Computed values

| Crystal | Space group | Case | Method | Remark | Result |
|---|---|---|---|---|---|
| CuHg$_{7}$ | Fmmm, orthorhombic | - | r2SCAN+D3(BJ)-ATM | - | formation enthalpy 0.13 eV/atom |
| CdGaZn$_{2}$ | P4/mmm, tetragonal | on the lattice of AuZn2Ga | HISS | doubtful | Fermi velocity averaged over the Fermi surface 14.61 10⁵ m/s |